First-principles data

AFQMC gives AlGaO2 [Cc] a cohesive energy of 5.254 eV/atom. AFQMC gives H<sub>3</sub>OCl [R3m, #160] a cohesive energy of 3.181 eV/atom. AFQMC gives zinc-blende MgS a cohesive energy of 3.982 eV/atom. When MgS (Fm-3m) is measured, the cohesive energy is 185 kcal/mol, or 4.01 eV per atom (six-coordinate structure). AFQMC predicts that LiCa2AlO4 [I-42m] has a cohesive energy of 5.393 eV/atom. AFQMC gives H<sub>5</sub>NCl<sub>2</sub> [Imm2, #44] a cohesive energy of 3.067 eV/atom. AFQMC gives InAlSeS [P3m1, #156] a cohesive energy of 3.728 eV/atom. AFQMC predicts that zinc-blende MgSe has a cohesive energy of 3.588 eV/atom. Experimentally, MgSe (phase not stated) has a cohesive energy of 662 kJ/mol, or 3.43 eV per atom (heats of formation). AFQMC gives BaSrSeTe [R3m, #160] a cohesive energy of 4.331 eV/atom.